Calculated properties

According to r²SCAN+rVV10, rhombohedral CoFe6 [R-3m] (remark: 27% if the elements aren't told apart) has a fractional area of the dominant set of symmetry-equivalent faces on the Wulff polyhedron of 15 %.

At the r2SCAN meta-GGA level, rhombohedral Ir4MgSc3 [R-3m] (remark: 45% if the elements aren't told apart) shows a fractional area of the dominant set of symmetry-equivalent faces on the Wulff polyhedron of 23.3 %.